Computed values

6-cation-layer unsupported (112) slab of anatase TiO2 (space group I41/amd), after adsorption of 3 HF per 29 Å² on each of the two surfaces | one-shot HSE06 on r²SCAN+rVV10 orbitals and geometries (remark: not checked against measurements; these methods wrongly put other TiO2 phases below rutile) | E_rel (refs. bulk P42/mnm rutile and free HF, 0 K) -373.0 meV per cation | ΔE_bulk of the parent crystal vs. rutile (P42/mnm) -90.5 meV per cation